First-principles data

Q: What does PBEsol give for Sr2BN2Cl [R-3m, No. 166]?
A: The formation energy per atom is -1.6 eV per atom.